With PBEsol+D3(BJ), we obtain for C15 CaAl2 (Fd-3m) a density of states within about 0.4 eV of the Fermi level of 0.520 states/eV per atom.
With GGA-PBEsol, we obtain for a Mo-on-Ti substitution (Mo(Ti)) in Ti2HfCN2 (P-3m1) (1/8 substitution) a density of states within about 0.4 eV of the Fermi level of 0.308 states/eV per atom.
Calculations on a Sb-on-Se substitution (Sb(Se)) (site 2 of 2) in Ti2VS4Se2 (P3m1) (1/8 substitution) with r2SCAN+D3(BJ) yield a density of states within about 0.4 eV of the Fermi level of 0.359 states/eV per atom, a spin polarisation near the Fermi level of 34.09 %, a net spin moment of the cell of 4.163 μB and a largest spin moment on one atom of 1.180 μB.
With GGA-PBEsol, we obtain for a Ge-on-Si substitution (Ge(Si)) (next to 4 Si and 4 Zr) in C49 ZrSi2 (5% Ge doping) a density of states within about 0.4 eV of the Fermi level of 0.256 states/eV per atom.
With DFT-LDA, we obtain for Ti4Ta2NbMoC8 (Pm) a density of states within about 0.4 eV of the Fermi level of 0.333 states/eV per atom.
Calculations on V substituting for Mo in TiMoSe4 (P-6m2) (1 in 4) with optB88-vdW yield a density of states within about 0.4 eV of the Fermi level of 0.453 states/eV per atom.
Calculations on TaMoS2Se2 (P-6m2) with PBE+D3(BJ) (remark: doubtful) yield a density of states within about 0.4 eV of the Fermi level of 0.398 states/eV per atom.
With WC, we obtain for VTaNbC3 (P3m1) a density of states within about 0.4 eV of the Fermi level of 0.443 states/eV per atom.
Calculations on MoVS2Te2 (P3m1) with DFT-LDA yield a density of states within about 0.4 eV of the Fermi level of 0.372 states/eV per atom, a spin polarisation near the Fermi level of -23.00 % and a largest spin moment on one atom of 0.788 μB.
Calculations on a neutral Ti vacancy (site 1 of 3) in Ti3MoAl8 (Imm2) (24-atom cell) with GGA-PBEsol yield a density of states within about 0.4 eV of the Fermi level of 0.523 states/eV per atom.
Calculations on a Fe-on-Co substitution (Fe(Co)) in CoNi2Si6 (Immm) (1/4 substitution) with SCAN yield a density of states within about 0.4 eV of the Fermi level of 0.157 states/eV per atom.
With GGA-PBEsol, we obtain for a Cl-on-C substitution (Cl(C)) (next to 6 Zr) in Zr3TiC4 (Pm-3m) (1/16 substitution) a density of states within about 0.4 eV of the Fermi level of 0.226 states/eV per atom.
With r²SCAN, we obtain for PtAu (R-3m) a density of states within about 0.4 eV of the Fermi level of 0.623 states/eV per atom.
With optB86b-vdW, we obtain for a substitutional Pt atom (Pt(Pd)) in face-centered cubic Pd (1/27 substitution) (remark: doubtful) a density of states within about 0.4 eV of the Fermi level of 1.565 states/eV per atom.
Calculations on a B-on-C substitution (B(C)) in LiC6 (P6/mmm) (5.56% B doping) with DFT-LDA yield a density of states within about 0.4 eV of the Fermi level of 0.150 states/eV per atom.
With GGA-PBEsol, we obtain for a K-on-Ba substitution (K(Ba)) in Ba2TaSnO6 (P4/mmm) (25% K doping) a density of states within about 0.4 eV of the Fermi level of 0.076 states/eV per atom.